Calculated properties

| Formula | Symmetry | Case | Theory | C_Q(¹⁴N) [MHz] | Voronoi atomic spin population ρ [electrons] |
|---|---|---|---|---|---|
| wurtzite AlN | P63mc | B on Al's site next to Ga on Al's site, charge +1, spin 1/2, about C1 symmetry, nucleus: N with 3 Al at 1.88 to 1.90 Å, with the most spin | r2SCAN on HSE06 geometries | 5.68 | 0.787 |